{"compound": "zinc-blende beryllium selenide", "method": "r²SCAN", "mean lattice thermal conductivity at 300 K [W/(m K)]": 103.1, "mean lattice thermal conductivity at 300 K with a single isotope of each element [W/(m K)]": 249.4}
{"compound": "trigonal CdMg2O3", "space_group": "P-3m1", "method": "PET-OMat-S (machine-learned potential)", "mean lattice thermal conductivity at 300 K [W/(m K)]": 7.566, "lattice thermal conductivity across the c axis at 300 K [W/(m K)]": 8.363, "lattice thermal conductivity along the c axis at 300 K [W/(m K)]": 5.972, "mean lattice thermal conductivity at 300 K with a single isotope of each element [W/(m K)]": 7.759}
{"compound": "cubic TiBa2GeO6", "space_group": "Fm-3m", "method": "GGA-PBEsol", "remark": "doubtful", "mean lattice thermal conductivity at 300 K [W/(m K)]": 5.679, "mean lattice thermal conductivity at 300 K with a single isotope of each element [W/(m K)]": 5.706}
{"compound": "hexagonal Zn4S3O", "space_group": "P63mc", "method": "r²SCAN", "mean lattice thermal conductivity at 300 K [W/(m K)]": 20.20, "lattice thermal conductivity across the c axis at 300 K [W/(m K)]": 19.45, "lattice thermal conductivity along the c axis at 300 K [W/(m K)]": 21.71, "mean lattice thermal conductivity at 300 K with a single isotope of each element [W/(m K)]": 21.14}